GeO4Pb in P21/c; BEEF-vdW; bulk modulus 152 GPa
LaO4Y in P1, ε_biax = +4.5% in the (010) plane, all other strains zero; DFT-PBEsol; lowest optical phonon at the zone centre (negative if imaginary) 91.14 cm⁻¹; mean electronic relative permittivity 4.240; long-wavelength refractive index (mean over directions) 2.059